Calculated properties

In₂Se₇ (P2₁/c); r²SCAN+D4; cell volume per atom 30 A^3/atom